Simulation summary

We ran rev-vdW-DF2 on HgVO3 (space group P-1) (remark: doubtful) and found that its average nearest-neighbor distance for mercury atoms is 2.153 Å.